Simulation summary

Task: estimate the r2SCAN meta-GGA result for S located at the Σ7 (0001) twist grain boundary of hcp Ru (interstitial site of lowest energy, 1 impurity atom per 1.33 nm²) (remark: this method missed its lab check).
Answer: segregation energy ΔE_seg from a bulk Ru substitutional site (negative if bound) -0.93 eV